| Formula | Theory | Remark | Thermochemical threshold energy at 0 K [eV] |
|---|---|---|---|
| gas-phase dissociative electron attachment e⁻ + Sc(MeCp)3 → Sc(MeCp)2 + MeCp⁻ | PBE0-D3(BJ)//ωB97X-D3(BJ) | not checked against measurements | 1.34 |